Formula	Case	Method	Remark	log10 rate coefficient (s⁻¹, molecule already at the bond, 25 °C)	log10 per-bond rate (s⁻¹, equilibrated with 1 bar of gas, 25 °C)
amorphous SiOCN (hydrogen content 11 at.%, cell composition Si40O40N18C10H14)	reaction Si-N + HBr → Si-Br + H-N of one molecule with one Si-N bond, at one 1.69 Å bond picked for a low transition state, with the attacked Si bonded to 2 O and 2 N, and the leaving N to 1 H and 2 Si at angles of 117° and 135° to the bond	transition-state theory on r²SCAN+rVV10	not checked against measurements; the glass is a bond-switching model; may be several orders of magnitude too high; the highest of 2 saddles; the attacked bond doesn't fully break; no tunnelling or back reaction	1.2	1.0